Simulation summary

- SiO2(101) (α-cristobalite, 4.9 single silanols/nm²), band of the Mo-C stretch of C bonded to Mo and O (one mode per cell) at the reacting site after the step Mo(CO)6 → Mo(CO)5* + CO, computational cell 1.6 nm² in area: rev-vdW-DF2 (remark: not checked against measurements; the product may have lower forms) integrated IR absorption intensity per cell, polarised along the surface normal 0.1 km/mol